Q: What does HSE give for TaVO5 in Pm (under an applied pressure of 1.5 GPa)?
A: The computed bandgap energy is 2.19 eV.

Q: What does GW (G0W0@PBEsol) give for Al4P3As in P-4m2 (+2.25% biaxial strain parallel to (001))?
A: The computed lowest direct bandgap is 1.935 eV.